Computed values

## magnesium indium selenide (MgIn2Se4) (R-3m, No. 166)
PBE+D3(BJ) results
volume per atom: 27.0 Å³ per atom